DFT results

compound	system	functional	remark	transition-state energy relative to that on the clean surface, both referenced to the gas phase [eV]
O abstraction from HCHO* to give CH2* and O* on Mo(110) bearing 1.7 PhEt per nm²	1.75 nm² cell, PhEt: ethylbenzene	rev-vdW-DF2	this method missed its lab check on clean surfaces' barriers; the search may have missed a lower arrangement of the layer; the clean surface's cell may differ in width	0.05